DFT results

Within r2SCAN + transition-state theory, interstitial H in amorphous InGaZnO4 (cooled at 3 K/ps) (168-atom sample no. 4) (remark: a learned potential made the glass; the activation energy is too high, to judge by measurements) is found to have an activation energy of diffusion for the defect in the +1 charge state, 100–400 °C of 1.21 eV and a common logarithm of the pre-exponential diffusion constant D₀ in cm² s⁻¹, charge state +1, 100 to 400 °C of -1.2.